Computed values

DFT (PBE) gives the BaPbS₂ (112̄0) surface (R3̄m) (slab thickness = 6.5 Å) an ionization energy of 3.5 eV.
DFT (PBEsol) predicts that the Zr₂N (100) surface (P4₂/mnm) (slab thickness = 13.4 Å) has a work function of 3.3 eV.
Measurements on HgS (phase not stated) find an ionisation energy of 5.9 eV (photoelectric threshold). r2SCAN meta-GGA gives the (10-10) surface of wurtzite HgS (P63mc) (3.7 Å film) an ionization energy of 5.7 eV.
DFT (PBEsol) predicts that Se_S in Sr₃Sc₂Cu₂O₅S₂ (I4/mmm) (site fraction 1/4) has a substitution energy of 0.2 eV.